BaSr2O3 (Immm), element: O by r2SCAN meta-GGA => surface oxygen vacancy formation energy 5.59 eV